Computed values

LAK + Landauer transport predicts that Ni at the Σ11 (113)[1-10] symmetric tilt grain boundary in fcc Cu (substituting for Cu, 3.14 solute atoms per nm²) (remark: the same calculation in r2SCAN missed its lab check on pure metals' clean boundaries; the solute hardly binds there; the solute's site lies off the boundary plane; may not be converged) has a solute-induced increase in specific grain boundary resistance of 0.0519 fΩ m², an AR of 0.119 fΩ m², a 1 − T̄ (T̄ = mean electron transmission probability) of 11.9 % and a Landauer G/A of 0.9976 ×10¹⁵ S/m².
LAK + Landauer transport gives RuAl (CsCl structure) Σ3 (111)[11̄0] STGB containing Si substituted for Al (1.62 solute atoms per nm²) (remark: the same calculation in r2SCAN missed its lab check on pure metals' clean boundaries; the solute hardly binds there; the solute's site lies off the boundary plane; may not be converged) a solute-induced increase in specific grain boundary resistance of -0.070 fΩ m², an AR of 1.45 fΩ m², a 1 − T̄ (T̄ = mean electron transmission probability) of 66.8 % and a Landauer G/A of 0.4597 ×10¹⁵ S/m².
PBEsol + Landauer transport gives N at the (11-21)[1-100] symmetric tilt grain boundary in hcp Ru (interstitial, 2.39 solute atoms per nm²) (remark: the same calculation in r2SCAN missed its lab check on pure metals' clean boundaries; may not be converged) a solute-induced increase in specific grain boundary resistance of 0.108 fΩ m², an AR of 0.506 fΩ m², a 1 − T̄ (T̄ = mean electron transmission probability) of 44.1 % and a Landauer G/A of 0.8719 ×10¹⁵ S/m².
r2SCAN + Landauer transport gives Ti substituting for Al at the Σ5 (310)[001] symmetric tilt grain boundary in CsCl-type NiAl (3.86 solute atoms per nm²) (remark: this method missed its lab check on pure metals' clean boundaries; the solute changed the boundary's structure; may not be converged) a solute-induced increase in specific grain boundary resistance of 0.324 fΩ m², an AR of 0.898 fΩ m², a 1 − T̄ (T̄ = mean electron transmission probability) of 47.4 % and a Landauer G/A of 0.5273 ×10¹⁵ S/m².
PBEsol + Landauer transport gives O interstitial at the asymmetric Σ27 (1 4̄ 1)/(1̄1 4̄ 5) grain boundary in fcc Rh (35.4° misorientation) (site ranked 132 of 146 from the most stable by a learned potential, 1.09 solute atoms per nm²) (remark: the same calculation in r2SCAN missed its lab check on pure metals' clean boundaries) a solute-induced increase in specific grain boundary resistance of 0.043 fΩ m², an AR of 0.499 fΩ m², a mean electron reflectivity seen from the (1 4̄ 1) grain of 54.0 %, a mean electron reflectivity seen from the (1̄1 4̄ 5) grain of 53.6 % and a Landauer G/A of 1.079 ×10¹⁵ S/m².
LAK + Landauer transport predicts that Al at the Σ19 (116)[1-10] symmetric tilt grain boundary in bcc Mo (substituting for Mo, 1.63 solute atoms per nm²) (remark: the same calculation in r2SCAN missed its lab check on pure metals' clean boundaries; may not be converged) has a solute-induced increase in specific grain boundary resistance of 0.058 fΩ m², an AR of 0.954 fΩ m², a 1 − T̄ (T̄ = mean electron transmission probability) of 53.2 % and a Landauer G/A of 0.5572 ×10¹⁵ S/m².
r2SCAN + Landauer transport predicts that Cl at the Σ7 (321)[-111] symmetric tilt grain boundary in fcc Ir (substituting for Ir, 1.21 solute atoms per nm²) (remark: this method missed its lab check on pure metals' clean boundaries; may not be converged) has a solute-induced increase in specific grain boundary resistance of 0.003 fΩ m², an AR of 0.758 fΩ m², a 1 − T̄ (T̄ = mean electron transmission probability) of 60.3 % and a Landauer G/A of 0.7952 ×10¹⁵ S/m².
PBEsol + Landauer transport predicts that Ni substituting for Al at the Σ5 (210)[001] symmetric tilt grain boundary in L12 Al3Sc (2.68 solute atoms per nm²) (remark: the same calculation in r2SCAN missed its lab check on pure metals' clean boundaries; may not be converged) has a solute-induced increase in specific grain boundary resistance of 0.88 fΩ m², an AR of 2.36 fΩ m², a 1 − T̄ (T̄ = mean electron transmission probability) of 57.7 % and a Landauer G/A of 0.2447 ×10¹⁵ S/m².